Relaxed structures from a DFT study of C on In's site at the In core of the 90° Shockley partial in InP (F-43m)

They can include metastable forms and reference structures, such as a clean host or a free molecule. Learned potentials proposed many of the starting structures, and made any amorphous part.

The host after the guest has left (288 In and 288 P atoms), relaxed in r2SCAN:
576
Lattice="20.4103 -20.5032 0.021 22.9027 20.5032 -0.0398 0 0 16.707" pbc="T T T"
P 11.419 -10.663 0.016
P 18.673 -10.669 0.006
In 21.09 -9.821 0.005
P 21.132 -7.26 0.02
P 28.298 -7.268 0.015
In 16.322 -6.38 0.009
In 23.543 -6.402 0.015
In 30.696 -6.43 0.038
P 30.774 -3.862 0.023
P 37.69 -3.92 0.002
P 16.465 -3.828 0.01
P 23.689 -3.839 0.021
In 18.919 -2.977 0.026
In 26.096 -2.962 0.009
In 21.817 0.444 0.028
P 36.884 2.944 -0.012
P 22.096 2.995 0.023
P 15.024 3.129 0.001
In 17.398 3.912 0.027
In 24.507 3.869 0.01
P 24.612 6.425 0.009
P 31.889 6.361 0.04
P 17.458 6.458 0.03
In 12.662 7.281 0.012
In 19.847 7.293 0.017
In 27.03 7.271 0.007
In 34.311 7.257 -0.012
P 12.648 9.818 0.011
P 19.847 9.844 0.017
P 27.06 9.833 -0.005
In 22.241 10.701 0
In 29.478 10.692 0.001
P 22.183 13.26 -0.013
P 29.448 13.257 -0.027
In 17.39 14.036 0.005
In 24.586 14.111 -0.024
P 19.431 -0.456 0.073
In 31.871 3.782 0.118
In 15.045 10.641 0.053
P 15.004 13.189 0.103
In 33.177 -3.083 0.296
In 14.654 0.598 0.256
P 33.928 -0.611 0.902
In 12.136 0.583 1.471
P 36.003 -0.621 1.737
P 12.758 -3.71 1.92
P 27.094 -14.062 2.049
In 12.674 -6.285 2.022
P 30.045 -0.497 2.025
In 4.846 0.43 2.045
In 25.402 0.443 2.026
In 40.867 0.459 2.008
P 4.411 2.972 2.035
P 11.452 3.021 2.017
In 6.772 3.896 1.996
In 9.074 7.285 2.029
In 23.221 17.52 2.035
P 22.868 20.069 1.984
P 17.637 -17.495 2.072
In 20.053 -16.643 2.067
P 19.92 -14.088 2.08
In 15.031 -13.246 2.086
In 22.331 -13.243 2.074
P 15.029 -10.663 2.079
P 22.286 -10.685 2.089
P 29.449 -10.676 2.085
In 31.856 -9.887 2.112
In 10.216 -9.756 2.107
In 17.461 -9.811 2.097
In 24.689 -9.832 2.086
P 31.84 -7.351 2.111
P 24.716 -7.274 2.1
P 10.233 -7.171 2.086
P 17.505 -7.244 2.113
In 19.936 -6.399 2.111
In 27.114 -6.424 2.1
P 27.219 -3.865 2.097
P 5.235 -3.806 2.082
P 20.086 -3.839 2.13
In 36.509 -3.134 2.104
In 22.516 -2.97 2.108
In 29.615 -3.039 2.109
In 7.663 -2.904 2.096
In 15.284 -2.913 2.089
P 7.318 -0.357 2.088
P 22.967 -0.433 2.116
P 18.522 2.991 2.119
P 25.719 2.992 2.088
In 35.549 3.728 2.075
In 28.17 3.826 2.087
In 13.808 3.942 2.069
In 20.913 3.858 2.112
P 35.513 6.325 2.063
P 21.015 6.416 2.107
P 28.249 6.394 2.089
P 13.85 6.479 2.106
In 30.681 7.244 2.132
In 16.253 7.269 2.115
In 23.414 7.285 2.099
P 16.247 9.815 2.133
P 23.442 9.845 2.09
P 30.708 9.825 2.09
In 18.637 10.668 2.107
In 25.852 10.704 2.082
P 18.584 13.222 2.102
P 25.816 13.267 2.065
In 20.969 14.093 2.078
In 28.233 14.135 2.064
P 20.835 16.65 2.052
In 34.22 -6.532 2.237
P 15.946 -0.436 2.219
In 18.313 0.433 2.164
P 33.039 2.885 2.254
P 34.161 -3.993 2.418
In 32.351 0.418 2.658
P 12.351 -0.436 3.847
P 39.567 -0.43 4.021
In 37.088 0.436 3.98
In 23.641 -16.663 4.149
In 11.645 -2.89 4.084
P 3.558 -0.441 4.078
In 1.149 0.437 4.097
In 28.828 0.428 4.062
P 36.859 2.979 4.142
P 7.885 3.111 4.106
In 39.297 3.856 4.114
In 10.276 3.95 4.093
P 10.262 6.49 4.12
P 29.507 13.314 4.146
In 24.574 14.097 4.149
P 24.436 16.653 4.124
In 19.63 17.532 4.124
P 21.238 -17.516 4.156
P 16.278 -14.085 4.17
P 23.514 -14.11 4.163
In 25.909 -13.257 4.159
In 18.703 -13.234 4.168
P 11.422 -10.675 4.185
P 18.672 -10.673 4.183
P 25.856 -10.705 4.176
In 28.25 -9.873 4.178
In 13.833 -9.754 4.168
In 21.091 -9.827 4.18
P 21.13 -7.267 4.196
P 28.244 -7.331 4.188
P 13.854 -7.171 4.151
In 30.654 -6.589 4.205
In 16.304 -6.351 4.203
In 23.54 -6.411 4.191
In 9.029 -6.237 4.175
P 30.637 -4.066 4.181
P 23.675 -3.852 4.198
P 37.697 -3.899 4.205
P 16.42 -3.788 4.231
P 9.064 -3.632 4.163
In 3.939 -2.985 4.154
In 18.889 -2.956 4.215
In 26.081 -2.99 4.185
P 26.445 -0.443 4.169
In 21.787 0.435 4.226
P 29.362 2.947 4.197
P 14.932 2.976 4.152
P 22.088 2.987 4.199
In 17.319 3.833 4.197
In 24.506 3.854 4.178
P 17.412 6.393 4.204
P 24.619 6.418 4.18
P 31.884 6.354 4.242
In 34.314 7.242 4.157
In 12.662 7.288 4.191
In 19.806 7.251 4.192
In 27.037 7.28 4.173
P 12.642 9.829 4.192
P 19.828 9.808 4.19
P 27.08 9.849 4.165
In 15.049 10.617 4.228
In 22.223 10.679 4.177
In 29.502 10.733 4.169
P 22.172 13.237 4.164
In 17.389 14.047 4.195
P 19.354 -0.426 4.313
In 14.726 0.406 4.278
In 8.382 0.591 4.257
In 31.855 3.775 4.337
P 15.022 13.157 4.277
In 32.923 -3.122 4.498
P 32.255 -0.633 5.137
In 10.838 0.601 5.579
P 30.179 -0.632 5.965
P 36.128 -0.495 6.128
In 40.81 0.441 6.114
P 22.834 20.073 6.128
P 17.604 -17.507 6.245
In 20.025 -16.655 6.243
P 5.189 -3.852 6.234
In 7.601 -2.927 6.215
P 6.977 -0.44 6.156
In 4.614 0.421 6.219
P 4.387 2.979 6.227
P 11.429 3.039 6.155
In 6.763 3.881 6.226
P 35.564 6.411 6.246
In 9.069 7.278 6.221
P 25.794 13.237 6.236
In 20.962 14.092 6.246
In 28.208 14.099 6.225
P 20.82 16.652 6.215
In 23.206 17.522 6.202
P 19.907 -14.098 6.258
P 27.088 -14.073 6.263
In 22.319 -13.253 6.255
In 15.075 -13.201 6.263
P 22.278 -10.694 6.269
P 29.449 -10.679 6.269
P 15.046 -10.631 6.262
In 31.852 -9.876 6.304
In 10.215 -9.768 6.27
In 17.475 -9.793 6.273
In 24.682 -9.845 6.27
P 24.706 -7.289 6.28
P 31.841 -7.336 6.314
P 10.226 -7.184 6.261
P 17.512 -7.23 6.289
In 27.105 -6.458 6.282
In 19.942 -6.393 6.286
In 12.661 -6.292 6.265
P 27.187 -3.903 6.281
P 20.082 -3.837 6.302
P 12.726 -3.712 6.277
In 29.578 -3.125 6.254
In 22.512 -2.978 6.29
In 36.502 -3.044 6.277
In 15.227 -2.895 6.341
P 22.925 -0.438 6.323
In 25.339 0.455 6.281
P 18.472 2.973 6.297
P 25.689 2.998 6.276
In 13.819 3.847 6.252
In 20.88 3.834 6.281
In 28.128 3.851 6.257
In 35.646 3.851 6.273
P 13.837 6.406 6.263
P 20.996 6.396 6.279
P 28.234 6.411 6.269
In 16.23 7.241 6.295
In 23.399 7.261 6.266
In 30.665 7.263 6.306
P 16.237 9.792 6.314
P 23.429 9.822 6.263
P 30.7 9.836 6.264
In 18.629 10.645 6.278
In 25.839 10.677 6.252
P 18.584 13.198 6.272
In 34.232 -6.527 6.38
In 18.073 0.431 6.379
P 33.228 2.945 6.433
P 34.187 -3.982 6.494
P 15.596 -0.359 6.543
In 33.85 0.469 6.823
P 10.552 -0.415 7.931
In 8.154 0.377 8.238
In 29.129 0.433 8.205
In 37.366 0.408 8.163
P 21.221 -17.518 8.334
In 23.623 -16.659 8.334
P 23.516 -14.102 8.346
In 8.941 -6.376 8.347
P 8.838 -3.823 8.319
In 3.924 -3 8.317
In 11.247 -2.871 8.251
P 3.469 -0.464 8.306
P 26.644 -0.439 8.28
P 39.754 -0.446 8.259
In 1.065 0.427 8.296
P 36.884 2.941 8.341
P 7.945 2.956 8.28
P 29.396 2.973 8.321
In 10.296 3.897 8.253
In 39.297 3.862 8.312
P 10.256 6.443 8.301
In 12.658 7.249 8.344
In 34.312 7.254 8.339
P 27.048 9.817 8.346
In 22.223 10.681 8.349
P 22.164 13.24 8.336
P 29.43 13.235 8.322
In 24.566 14.09 8.32
P 24.42 16.646 8.291
In 19.633 17.499 8.314
P 16.282 -14.081 8.353
In 18.705 -13.231 8.351
In 25.91 -13.232 8.352
P 11.419 -10.667 8.363
P 18.674 -10.67 8.359
P 25.878 -10.678 8.36
In 13.834 -9.764 8.36
In 21.091 -9.824 8.359
In 28.278 -9.832 8.36
P 21.134 -7.264 8.371
P 28.3 -7.275 8.371
P 13.866 -7.185 8.356
In 16.311 -6.356 8.384
In 23.545 -6.407 8.369
In 30.697 -6.433 8.39
P 30.778 -3.866 8.375
P 37.688 -3.925 8.354
P 16.432 -3.796 8.42
P 23.691 -3.846 8.372
In 18.892 -2.971 8.398
In 26.097 -2.967 8.362
In 21.704 0.434 8.387
P 22.062 2.98 8.373
P 14.969 3.064 8.375
In 17.351 3.872 8.395
In 24.481 3.855 8.361
P 17.427 6.422 8.384
P 24.596 6.411 8.36
P 31.889 6.358 8.389
In 19.819 7.266 8.37
In 27.017 7.257 8.359
P 12.646 9.793 8.354
P 19.829 9.82 8.369
In 15.039 10.629 8.401
In 29.468 10.674 8.354
In 17.386 14.029 8.356
P 19.274 -0.431 8.451
In 31.872 3.78 8.468
P 15.001 13.179 8.453
In 33.18 -3.084 8.649
In 14.453 0.569 8.729
P 33.935 -0.611 9.255
In 11.871 0.575 9.884
P 36.009 -0.624 10.091
P 11.457 3.083 10.342
P 17.628 -17.501 10.43
In 20.041 -16.645 10.429
P 19.916 -14.092 10.436
P 27.1 -14.117 10.423
In 15.031 -13.252 10.443
In 22.325 -13.244 10.435
P 15.032 -10.671 10.444
P 22.287 -10.687 10.444
P 29.449 -10.699 10.443
In 17.462 -9.814 10.449
In 24.689 -9.832 10.447
P 10.219 -7.188 10.435
In 12.637 -6.218 10.408
P 5.149 -3.866 10.418
P 27.224 -3.869 10.448
P 12.662 -3.612 10.352
In 7.562 -2.992 10.412
P 7.062 -0.469 10.355
P 30.052 -0.501 10.372
P 22.948 -0.435 10.432
In 4.665 0.414 10.372
In 25.386 0.44 10.359
In 40.851 0.453 10.378
P 4.405 2.97 10.392
P 25.712 2.987 10.432
In 35.549 3.726 10.429
In 6.8 3.828 10.373
In 28.165 3.819 10.435
In 13.822 3.96 10.446
P 35.511 6.323 10.416
P 28.244 6.385 10.439
In 9.074 7.258 10.396
In 23.397 7.266 10.449
P 23.422 9.825 10.441
P 30.704 9.812 10.442
In 25.831 10.675 10.432
P 25.777 13.233 10.413
In 20.964 14.088 10.429
In 28.191 14.084 10.407
P 20.828 16.645 10.405
In 23.214 17.513 10.386
P 22.847 20.062 10.372
In 31.854 -9.9 10.454
In 10.215 -9.77 10.453
P 31.839 -7.361 10.46
P 24.719 -7.276 10.455
P 17.511 -7.248 10.466
In 19.94 -6.403 10.461
In 27.117 -6.429 10.454
P 20.091 -3.844 10.476
In 36.51 -3.138 10.458
In 22.517 -2.974 10.456
In 29.618 -3.042 10.461
In 15.217 -2.865 10.496
P 18.492 2.976 10.484
In 20.888 3.841 10.466
P 20.999 6.401 10.459
P 13.847 6.493 10.456
In 30.678 7.233 10.481
In 16.252 7.273 10.473
P 16.245 9.818 10.485
In 18.635 10.667 10.459
P 18.579 13.22 10.454
In 34.219 -6.537 10.587
In 18.14 0.426 10.581
P 33.039 2.885 10.606
P 34.162 -3.997 10.771
P 15.712 -0.362 10.757
In 32.355 0.417 11.009
P 10.722 -0.364 12.052
In 37.086 0.433 12.34
In 11.281 -2.846 12.413
P 39.566 -0.431 12.396
In 8.315 0.424 12.371
In 28.831 0.427 12.403
P 21.239 -17.519 12.513
In 23.643 -16.667 12.507
P 16.277 -14.094 12.524
P 23.515 -14.113 12.521
In 25.915 -13.27 12.514
In 18.7 -13.24 12.523
P 11.419 -10.675 12.539
P 18.675 -10.68 12.531
P 25.859 -10.716 12.531
In 28.253 -9.881 12.533
In 21.091 -9.83 12.533
In 13.826 -9.744 12.519
P 21.136 -7.271 12.544
P 28.246 -7.338 12.543
P 13.85 -7.155 12.496
In 8.953 -6.364 12.525
In 23.542 -6.407 12.54
P 30.637 -4.07 12.534
P 23.682 -3.85 12.544
P 8.866 -3.806 12.501
In 3.923 -3.003 12.511
In 26.086 -2.988 12.533
P 3.549 -0.457 12.485
P 26.447 -0.442 12.5
In 1.143 0.433 12.484
In 21.803 0.434 12.55
P 29.361 2.946 12.546
P 7.977 2.976 12.458
P 22.092 2.984 12.544
P 36.855 2.977 12.498
P 14.976 3.079 12.54
In 24.506 3.848 12.525
In 39.294 3.849 12.472
In 10.333 3.903 12.458
P 24.61 6.408 12.53
P 10.267 6.451 12.486
In 34.312 7.242 12.511
In 12.653 7.299 12.539
In 19.825 7.271 12.548
In 27.027 7.258 12.525
P 12.637 9.838 12.542
P 19.834 9.824 12.544
P 27.055 9.821 12.518
In 22.228 10.684 12.531
In 29.474 10.681 12.523
P 22.168 13.24 12.518
P 29.439 13.245 12.497
In 17.389 14.049 12.549
In 24.569 14.091 12.504
P 24.422 16.646 12.48
In 19.633 17.531 12.482
In 30.656 -6.594 12.555
In 16.306 -6.355 12.55
P 37.699 -3.898 12.561
P 16.429 -3.797 12.569
In 18.897 -2.966 12.564
P 19.383 -0.441 12.619
In 17.358 3.881 12.571
P 17.433 6.434 12.563
P 31.883 6.353 12.595
In 15.048 10.62 12.58
P 15.021 13.161 12.63
In 31.854 3.774 12.688
In 32.922 -3.124 12.851
In 14.537 0.564 12.909
P 32.251 -0.634 13.489
In 11.957 0.546 14.115
P 30.174 -0.631 14.315
P 12.687 -3.614 14.515
P 36.121 -0.496 14.485
P 7.179 -0.434 14.504
In 4.757 0.418 14.547
In 40.823 0.442 14.485
P 11.486 3.06 14.538
P 22.854 20.076 14.521
P 17.609 -17.508 14.602
In 20.031 -16.657 14.601
P 19.907 -14.099 14.613
P 27.11 -14.11 14.598
In 22.318 -13.252 14.609
In 15.072 -13.206 14.613
P 22.278 -10.694 14.623
P 29.453 -10.689 14.624
P 15.048 -10.638 14.601
In 10.221 -9.766 14.63
In 17.478 -9.804 14.619
In 24.679 -9.838 14.615
P 24.704 -7.283 14.631
P 10.228 -7.181 14.613
P 17.523 -7.246 14.625
In 27.105 -6.453 14.632
In 19.949 -6.401 14.633
In 12.65 -6.22 14.577
P 5.176 -3.85 14.601
P 27.186 -3.898 14.633
P 20.102 -3.846 14.641
In 29.578 -3.125 14.606
In 7.592 -2.971 14.591
In 22.526 -2.975 14.636
In 36.501 -3.044 14.633
P 22.961 -0.437 14.644
In 25.365 0.458 14.62
P 4.426 2.969 14.565
P 25.697 3.002 14.626
In 6.814 3.835 14.552
In 20.917 3.85 14.637
In 28.135 3.853 14.61
In 35.642 3.851 14.628
In 13.844 3.97 14.617
P 21.015 6.411 14.634
P 28.237 6.412 14.623
P 35.56 6.411 14.601
P 13.854 6.503 14.627
In 9.083 7.266 14.58
In 23.414 7.271 14.621
P 23.434 9.831 14.618
P 30.703 9.835 14.62
In 18.644 10.666 14.634
In 25.844 10.681 14.609
P 18.593 13.216 14.628
P 25.792 13.242 14.593
In 20.972 14.103 14.604
In 28.207 14.096 14.587
P 20.831 16.661 14.575
In 23.219 17.526 14.568
In 31.852 -9.874 14.659
P 31.84 -7.333 14.669
In 34.232 -6.526 14.734
In 15.246 -2.874 14.661
In 18.238 0.432 14.727
P 18.523 2.988 14.652
In 16.259 7.283 14.653
In 30.668 7.264 14.662
P 16.25 9.828 14.671
P 34.186 -3.982 14.848
P 33.223 2.945 14.787
P 15.83 -0.38 14.889
In 33.843 0.469 15.177
P 10.757 -0.391 16.273
In 37.36 0.411 16.517
P 13.871 -7.188 16.648
In 11.305 -2.88 16.585
P 26.644 -0.434 16.638
P 39.746 -0.446 16.615
In 8.354 0.44 16.59
In 29.129 0.435 16.561
P 7.974 2.989 16.643
In 10.337 3.895 16.636
P 21.244 -17.518 16.682
In 23.648 -16.666 16.674
P 16.282 -14.079 16.704
P 23.524 -14.106 16.69
In 18.705 -13.23 16.705
In 25.914 -13.226 16.671
P 25.879 -10.672 16.699
In 13.836 -9.765 16.689
In 28.278 -9.823 16.707
In 8.962 -6.354 16.703
P 8.879 -3.795 16.687
In 3.96 -2.977 16.698
P 3.614 -0.428 16.667
In 1.166 0.433 16.652
P 29.396 2.976 16.677
In 39.298 3.864 16.665
P 10.274 6.443 16.663
P 24.452 16.669 16.657
In 19.636 17.502 16.67
